Computed values

BaBi2Li2SrTe6 (Pm, monoclinic)
functional: MACE-MPA-0 (machine-learned potential)
average volume per atom: 34.6 Å³/atom